Simulation summary

Within r²SCAN, the 13 O atoms (those within 4 Å of the defect) at an O vacancy holding one H (charge -1; as H on metal; the missing O was bonded to 1 In, 1 Ga and 2 Zn; nearest metals Ga at 1.9 Å, Zn at 2.1 Å, In at 2.3 Å, Ga at 2.4 Å and Zn at 2.5 Å) in amorphous InGaZnO4 quenched at 270 K/ps (remark: not checked against measurements; a learned potential made the glass; metals trap two of the electrons, and in HSE06 such forms are almost never as stable as charge +1; without the cell's charged background, about 0.2 eV higher per unit of positive charge) is found to have a mean O 1s binding energy shift in the initial-state approximation, relative to the same atoms without the defect of 0.13 eV.